DFT results

crystal  case  functional  remark  core-level Cu 2p3/2 binding energy (from the Fermi level, calibrated to one measured line) [eV]  core-level Cu 2p3/2 binding-energy shift (relative to the substrate's own line) [eV]
Cu(111) (clean surface)  surface Cu atom (bonded to 9 Cu, and to In of the adsorbate; level with the adsorbate-free surface's top heavy atom; one of 2 alike) beside reacted InI3 (split into In (on Cu) and 3 × I (on Cu)), surface coverage 1.14 nm⁻²  PBEsol ΔSCF on r²SCAN+rVV10 geometries  its lab check passed, but had no case like this; other products may be lower  932.80  -0.01